Computed values

PBE0-D3(BJ) on r²SCAN+rVV10 geometries gives the reaction Si-N + CH3OH → Si-OCH3 + H-N of one molecule with one Si-N bond in a-SiCN:H with 39 at.% H (modeled as Si₃₆N₂₂C₂₈H₅₄) (at one 1.79 Å bond picked for a low product, with the attacked Si bonded to 4 N, and the leaving N to 3 Si at angles of 112° and 127° to the bond) (remark: the same calculation in r2SCAN+rVV10 missed its lab check on reaction energies; the glass is a bond-switching model) a reaction energy relative to the gas-phase molecule and the pristine glass (negative = exothermic) of -1.81 eV.
r²SCAN-D4//ωB97X-D3(BJ) predicts that gaseous Ru(dmae)2 (name: bis(2-dimethylaminoethoxo)ruthenium) (remark: the singlet is spin-contaminated, so the true gap may differ much; a ground state's spin is unsure) has a ΔE(triplet → singlet) excluding zero-point energy of 0.03 eV.
HISS gives Mg on Zn's site near the interface of amorphous Al2O3 on amorphous InGaZn4O7 (2.4 Å into the amorphous InGaZn4O7 from interface 1) (remark: one site in one model; shallow levels aren't counted) a lowest-formation-energy charge state across the whole amorphous InGaZn₄O₇ band gap of 0.00 e.
optB88-vdW//rev-vdW-DF2 predicts that further Si atom added to Mo(110) with an existing Si coverage of 10.7 atoms nm⁻² (1.12 nm² cell) (remark: the same calculation in rev-vdW-DF2 missed its lab check on clean surfaces; an adsorbed state may be short-lived) has a formation energy relative to SiH₄(g) and H₂(g) of -0.55 eV and a change in adsorption energy relative to the clean surface (positive = weaker binding) of 0.50 eV.
DFT (r2SCAN) gives interstitial H in amorphous In-Ga oxide (In:Ga = 1:1) (charge -1, as a hydroxyl whose O is bonded to In at 2.14 Å, In at 2.19 Å, In at 2.34 Å, with the next O 1.54 Å from H) (remark: a learned potential made the glass; this method's wavenumbers just missed their lab check) a harmonic ν(O-H) of 2631 cm-1, an O–H bond distance of 1.020 Å and a net Bader charge of H of 0.62 e.
r²SCAN+rVV10 gives the 180° wall between polar domains on the (101̄0) plane of wurtzite Al₀.₈₃₃Sc₀.₀₈₃B₀.₀₈₃N (the zigzag inversion boundary IDB*, one random arrangement of 216 sites) (remark: not checked against measurements; the walls aren't all flat) an EDW of 251 mJ/m² and an average activation energy per unit wall area for moving a flat domain wall by one step of 506 mJ/m².
PW6B95-D3(BJ)//ωB97X-D3(BJ) gives the gas-phase silylation Rh(hfac)(CO)2 + Si2H6 → Rh(SiH3)(CO)2 + SiH3OC(CF3)(CHC(CF3)(O)) (hfac: hexafluoroacetylacetonate) (remark: not checked against measurements) a 298 K enthalpy of the transition structure for elementary step 1 of 2 on the singlet PES relative to infinitely separated reactants of 66.6 kJ/mol.
ωB97M-V//r²SCAN+rVV10 predicts that the reaction C2H5S2* + H* → ethanedithiol at a full inhibitor layer of 1,2-ethanedithiol (bound by ethanedithiol + NH2* → C2H5S2* + NH3; 3.4 per nm²) on amorphous Si₃N₄ with surface densities of 4.3 NH₂ and 4.3 NH per nm² (1.16 nm² cell) (remark: r2SCAN+rVV10 missed its lab check on layers' densities and losses; a lower path may exist; its edge-sharing tetrahedra may be unusually reactive; one patch of a glass that a learned potential made; the products lie above the transition state; the reference surface relaxed to a lower form; the slab has a lower form) has an activation energy (E_act) of 2.54 eV.